DFT results

When H1 Se2 U1 (space group R3m) is calculated with r2SCAN+rVV10, the mean electron mass is 7.60 m_e.
We ran DFT (r2SCAN) on Cu1 O8 W2 Y1 (space group P2/c) and found that its mean electron mass is 3.30 m_e.
When F2 Hg2 O2 Se1 (space group P2/c) is calculated with r2SCAN+rVV10, the mean electron mass is 1.60 m_e.
When Cl7 Fr1 Ti2 (space group P2_1/m) is calculated with r2SCAN+U+rVV10, the mean electron mass is 24.00 m_e.
We ran DFT (r2SCAN) on Cd1 Na2 O6 Si2 (space group Pmn2_1) and found that its mean electron mass is 0.47 m_e.
We ran DFT (r2SCAN) on Ba1 Cd2 F8 Pb1 (space group I-4m2) and found that its mean electron mass is 2.60 m_e.
When C17H12BrFN2O2 (space group P-1) is calculated with r2SCAN+rVV10, the mean electron mass is 4.10 m_e.
We ran DFT (r2SCAN) on Cs1 O8 Tl5 (space group C2/m) and found that its mean electron mass is 0.28 m_e.
We ran r2SCAN+rVV10 on K3La3ZrSe8 (space group R-3m) and found that its mean electron mass is 0.82 m_e.
We ran DFT (r2SCAN) on K3 Mo1 N3 (space group Cmcm) and found that its mean electron mass is 0.57 m_e.
When Ag1 Na3 O2 (space group Ibam) is calculated with DFT (r2SCAN), the mean electron mass is 0.69 m_e.
We ran DFT (r2SCAN) on Bi1 Cd2 O6 Sb1 (space group R3) and found that its mean electron mass is 0.61 m_e.